Compound  System  Functional  Remark  Initial-state O 1s core-level binding energy shift relative to the O average in the defect-free film [eV]  Defect-induced initial-state shift in the O 1s binding energy of the same atom [eV]
amorphous In-Zn mixed oxide with a molar In-to-Zn ratio of 5:1  O atom (of a hydroxyl; neighbours Zn at 1.98 Å (which has 4 O), Zn at 2.12 Å (5 O), In at 2.21 Å (6 O); H at 1.026 Å; 1.03 Å from the defect) at interstitial H (charge +1; as a hydroxyl; nearest metals Zn at 2.5 Å, Zn at 2.5 Å, In at 2.7 Å, In at 2.7 Å and In at 2.8 Å)  r2SCAN  not checked against measurements; a learned potential made the glass; without the cell's charged background, about 0.2 eV higher per unit of positive charge; with the core hole its sign may differ  0.59  0.83
amorphous In-Zn oxide (In:Zn = 1:2)  O atom (bonded to 1 In and 3 Zn; 3.50 Å from the defect) at an O vacancy holding one H (charge -1; as H on metal; the missing O was bonded to 4 Zn; nearest metals Zn at 1.6 Å, Zn at 1.6 Å, Zn at 1.8 Å, Zn at 2.1 Å and Zn at 3.3 Å)  r2SCAN  not checked against measurements; a learned potential made the glass; it may ionize in a larger cell; metals trap two of the electrons, and in HSE06 such forms are almost never as stable as charge +1; without the cell's charged background, about 0.2 eV higher per unit of positive charge; with the core hole its sign may differ  0.16  -0.05
amorphous In-Ga oxide (In:Ga = 2:1)  O atom (bonded to 3 In and 1 Ga; 3.88 Å from the defect) at an O vacancy with one H 4.3 Å away (charge -1; as H on metal; the missing O was bonded to 2 In and 1 Ga; the metals nearest to the vacant site are In at 1.8 Å, In at 2.0 Å, In at 2.2 Å, In at 2.3 Å and In at 3.8 Å)  r2SCAN  not checked against measurements; a learned potential made the glass; it may ionize in a larger cell; metals trap two of the electrons, and in HSE06 such forms are almost never as stable as charge +1; without the cell's charged background, about 0.2 eV higher per unit of positive charge; with the core hole its sign may differ  -0.14  -0.36
a-InGaZnO (In:Ga:Zn = 3:1:1)  O atom (bonded to 3 In and 1 Zn; 3.75 Å from the defect) at interstitial H (charge -1; as H on metal; nearest metals Zn at 1.9 Å, In at 1.9 Å, In at 2.1 Å, In at 3.1 Å and In at 3.2 Å)  r2SCAN  not checked against measurements; a learned potential made the glass; usually not the lowest form at this charge; includes a lasting rearrangement of the glass; without the cell's charged background, about 0.2 eV higher per unit of positive charge; with the core hole its sign may differ  0.02  -0.04
amorphous In-Ga-Zn oxide (In:Ga:Zn = 4:1:1)  O atom (bonded to 2 In and 1 Ga; 3.33 Å from the defect) at an O vacancy holding two H (charge 0; as two H on metals; the missing O was bonded to 3 In; nearest metals In at 2.1 Å, In at 2.2 Å, In at 2.2 Å, In at 3.0 Å and In at 3.4 Å)  r2SCAN  not checked against measurements; a learned potential made the glass; with the core hole its sign may differ  -0.05  0.04
a-InGaZnO (In:Ga:Zn = 2:1:1)  O atom (bonded to 1 Ga and 3 Zn; 2.97 Å from the defect) at an O vacancy (charge +2; the missing O was bonded to 1 In, 2 Ga and 1 Zn; nearest metals In at 1.9 Å, Ga at 2.2 Å, Zn at 2.2 Å, Ga at 2.3 Å and Zn at 2.9 Å)  r2SCAN  not checked against measurements; a learned potential made the glass; without the cell's charged background, about 0.2 eV higher per unit of positive charge; with the core hole its sign may differ  0.24  0.05
amorphous In-Ga oxide (In:Ga = 1:5)  O atom (neighbours Ga at 1.81 Å (which has 4 O), Ga at 1.84 Å (4 O), Ga at 2.04 Å (3 O); 2.94 Å from the defect) at an O vacancy (charge 0; the missing O was bonded to 4 Ga; nearest metals Ga at 1.5 Å, Ga at 2.0 Å, Ga at 2.3 Å, Ga at 2.4 Å and Ga at 3.3 Å)  r2SCAN  not checked against measurements; a learned potential made the glass; with the core hole its sign may differ  0.22  -0.56
a-InGaZnO (In:Ga:Zn = 1:2:1)  O atom (bonded to 2 In, 1 Ga and 1 Zn; 2.65 Å from the defect) at an O vacancy (charge 0; the missing O was bonded to 1 In and 2 Ga; nearest metals Ga at 1.5 Å, Ga at 1.6 Å, In at 2.3 Å, Zn at 2.9 Å and Zn at 2.9 Å)  r2SCAN  not checked against measurements; a learned potential made the glass; with the core hole its sign may differ  0.14  0.23
amorphous Ga-Zn mixed oxide with a molar Ga-to-Zn ratio of 1:2  O atom (bonded to 1 Ga and 3 Zn; 2.87 Å from the defect) at interstitial H (charge -1; as a hydroxyl; nearest metals Ga at 2.3 Å, Zn at 2.4 Å, Zn at 2.6 Å, Zn at 2.7 Å and Zn at 3.0 Å)  r2SCAN  not checked against measurements; a learned potential made the glass; metals trap two of the electrons, and in HSE06 such forms are almost never as stable as charge +1; includes a lasting rearrangement of the glass; without the cell's charged background, about 0.2 eV higher per unit of positive charge; with the core hole its sign may differ  0.04  0.26
a-InGaZnO (In:Ga:Zn = 3:2:1)  O atom (bonded to 2 Ga and 2 Zn; 3.91 Å from the defect) at an O vacancy with one H 2.3 Å away (charge -1; as H on metal; the missing O was bonded to 2 In and 2 Ga; the metals nearest to the vacant site are In at 1.8 Å, Ga at 2.2 Å, In at 2.4 Å, Ga at 2.4 Å and In at 2.8 Å)  r2SCAN  not checked against measurements; a learned potential made the glass; metals trap two of the electrons, and in HSE06 such forms are almost never as stable as charge +1; without the cell's charged background, about 0.2 eV higher per unit of positive charge; with the core hole its sign may differ  0.51  0.11
amorphous Ga-Zn mixed oxide with a molar Ga-to-Zn ratio of 2:1  O atom (bonded to 2 Ga and 1 Zn; 3.54 Å from the defect) at interstitial H (charge +1; as a hydroxyl; nearest metals Ga at 2.3 Å, Zn at 2.5 Å, Zn at 2.5 Å, Ga at 2.9 Å and Ga at 3.1 Å)  r2SCAN  not checked against measurements; a learned potential made the glass; without the cell's charged background, about 0.2 eV higher per unit of positive charge; with the core hole its sign may differ  0.24  0.08
amorphous In-Zn mixed oxide with a molar In-to-Zn ratio of 2:1  O atom (bonded to 1 In and 2 Zn; to 1 In and 3 Zn without the defect; 3.58 Å from the defect) at interstitial H (charge +1; as a hydroxyl; nearest metals In at 2.6 Å, In at 2.7 Å, In at 3.0 Å, In at 3.1 Å and In at 3.1 Å)  r2SCAN  not checked against measurements; a learned potential made the glass; includes a lasting rearrangement of the glass; without the cell's charged background, about 0.2 eV higher per unit of positive charge; with the core hole its sign may differ  0.08  -0.09
a-InGaZnO (In:Ga:Zn = 1:1:4)  O atom (bonded to 1 In, 1 Ga and 2 Zn; 3.79 Å from the defect) at an O vacancy holding two H (charge +2; as one H on metal and a hydroxyl; the missing O was bonded to 2 In and 2 Zn; nearest metals In at 1.9 Å, Zn at 2.1 Å, Zn at 2.2 Å, Ga at 3.1 Å and In at 3.2 Å)  r2SCAN  not checked against measurements; a learned potential made the glass; without the cell's charged background, about 0.2 eV higher per unit of positive charge; with the core hole its sign may differ  0.23  0.14
glassy InGaZnO₄  O atom (bonded to 1 Ga and 3 Zn; 3.96 Å from the defect) at an O vacancy with one H 3.5 Å away (charge -1; as H on metal; the missing O was bonded to 3 In and 1 Ga; the metals nearest to the vacant site are In at 1.6 Å, In at 1.8 Å, In at 2.2 Å, Zn at 3.5 Å and Ga at 3.6 Å)  r2SCAN  not checked against measurements; a learned potential made the glass; metals trap two of the electrons, and in HSE06 such forms are almost never as stable as charge +1; without the cell's charged background, about 0.2 eV higher per unit of positive charge; with the core hole its sign may differ  0.01  -0.07
glassy In₂O₃  O atom (bonded to 3 In; 3.80 Å from the defect) at an O vacancy with one H 2.5 Å away (charge -1; as H on metal; the missing O was bonded to 3 In; the metals nearest to the vacant site are In at 1.7 Å, In at 2.0 Å, In at 2.5 Å, In at 3.3 Å and In at 4.0 Å)  r2SCAN  not checked against measurements; a learned potential made the glass; it may ionize in a larger cell; metals trap two of the electrons, and in HSE06 such forms are almost never as stable as charge +1; without the cell's charged background, about 0.2 eV higher per unit of positive charge; with the core hole its sign may differ  -0.03  0.06
amorphous In-Ga-Zn oxide (In:Ga:Zn = 1:4:1)  O atom (bonded to 3 Ga; 3.12 Å from the defect) at an O vacancy (charge +2; the missing O was bonded to 1 In, 1 Ga and 1 Zn; nearest metals Zn at 2.2 Å, In at 2.4 Å, Ga at 2.7 Å, Ga at 3.2 Å and Ga at 3.8 Å)  r2SCAN  not checked against measurements; a learned potential made the glass; without the cell's charged background, about 0.2 eV higher per unit of positive charge; with the core hole its sign may differ  0.26  -0.06
amorphous Ga-Zn oxide (Ga:Zn = 1:1)  O atom (bonded to 2 Ga and 1 Zn; 3.30 Å from the defect) at interstitial H (charge +1; as a hydroxyl; nearest metals Zn at 2.3 Å, Ga at 2.3 Å, Zn at 2.4 Å, Ga at 2.6 Å and Ga at 2.6 Å)  r2SCAN  not checked against measurements; a learned potential made the glass; without the cell's charged background, about 0.2 eV higher per unit of positive charge; with the core hole its sign may differ  -0.33  0.12
a-InGaZnO (In:Ga:Zn = 5:1:3)  O atom (bonded to 1 In and 2 Ga; 3.64 Å from the defect) at an O vacancy with one H 2.5 Å away (charge -1; as H on metal; the missing O was bonded to 2 In, 1 Ga and 1 Zn; the metals nearest to the vacant site are In at 1.8 Å, In at 1.9 Å, In at 2.7 Å, In at 3.3 Å and Ga at 3.6 Å)  r2SCAN  not checked against measurements; a learned potential made the glass; it may ionize in a larger cell; metals trap two of the electrons, and in HSE06 such forms are almost never as stable as charge +1; without the cell's charged background, about 0.2 eV higher per unit of positive charge; with the core hole its sign may differ  -0.01  -0.59
amorphous In-Ga-Zn oxide (In:Ga:Zn = 1:1:2)  O atom (bonded to 1 In, 1 Ga and 1 Zn; to 1 In, 2 Ga and 1 Zn without the defect; 3.09 Å from the defect) at an O vacancy (charge +2; the missing O was bonded to 1 In and 2 Ga; nearest metals Ga at 1.8 Å, In at 2.4 Å, Ga at 2.7 Å, Ga at 3.2 Å and In at 3.6 Å)  r2SCAN  not checked against measurements; a learned potential made the glass; without the cell's charged background, about 0.2 eV higher per unit of positive charge; with the core hole its sign may differ  -0.40  -0.54
amorphous In-Zn oxide (In:Zn = 1:1)  O atom (bonded to 4 In; 3.00 Å from the defect) at an O vacancy (charge 0; the missing O was bonded to 2 In and 2 Zn; nearest metals In at 1.7 Å, In at 2.0 Å, Zn at 2.1 Å, Zn at 2.5 Å and In at 3.6 Å)  r2SCAN  not checked against measurements; a learned potential made the glass; with the core hole its sign may differ  -0.13  0.05
amorphous In-Ga mixed oxide with a molar In-to-Ga ratio of 1:1  O atom (bonded to 2 In and 1 Ga; 3.48 Å from the defect) at an O vacancy with one H 2.6 Å away (charge -1; as H on metal; the missing O was bonded to 2 In and 1 Ga; the metals nearest to the vacant site are Ga at 1.6 Å, In at 1.9 Å, In at 2.0 Å, Ga at 3.6 Å and In at 3.7 Å)  r2SCAN  not checked against measurements; a learned potential made the glass; metals trap two of the electrons, and in HSE06 such forms are almost never as stable as charge +1; without the cell's charged background, about 0.2 eV higher per unit of positive charge; with the core hole its sign may differ  -0.20  -0.09
a-InGaZnO (In:Ga:Zn = 2:1:2)  O atom (bonded to 2 In and 1 Ga; 3.09 Å from the defect) at an O vacancy (charge +2; the missing O was bonded to 2 In and 1 Ga; nearest metals Ga at 2.0 Å, In at 2.4 Å, In at 2.4 Å, Zn at 3.1 Å and Ga at 3.3 Å)  r2SCAN  not checked against measurements; a learned potential made the glass; without the cell's charged background, about 0.2 eV higher per unit of positive charge; with the core hole its sign may differ  -0.19  0.21
a-InGaZnO (In:Ga:Zn = 2:3:1)  O atom (bonded to 2 In and 2 Ga; 2.45 Å from the defect) at an O vacancy holding one H (charge -1; as H on metal; the missing O was bonded to 2 In and 2 Ga; nearest metals Ga at 1.8 Å, In at 2.4 Å, Ga at 2.5 Å, In at 3.1 Å and In at 3.3 Å)  r2SCAN  not checked against measurements; a learned potential made the glass; it may ionize in a larger cell; metals trap two of the electrons, and in HSE06 such forms are almost never as stable as charge +1; without the cell's charged background, about 0.2 eV higher per unit of positive charge; with the core hole its sign may differ  0.20  0.66
amorphous In-Ga-Zn oxide (In:Ga:Zn = 1:3:6)  O atom (bonded to 1 In, 2 Ga and 1 Zn; 3.11 Å from the defect) at an O vacancy (charge 0; the missing O was bonded to 2 Ga and 1 Zn; nearest metals Ga at 1.5 Å, Ga at 1.6 Å, Zn at 2.4 Å, Ga at 3.3 Å and Zn at 3.5 Å)  r2SCAN  not checked against measurements; a learned potential made the glass; with the core hole its sign may differ  -0.32  -0.13